FeO$_5$PZn [P-1], neutral Fe self-interstitial, periodic cell with 32 atoms by PBEsol (remark: doubtful: the moment doesn't fit the electron count, so bands are partly filled on this k-mesh) → total magnetic moment per cell 4.127 μ_B, largest atomic spin magnetic moment 3.539 μ_B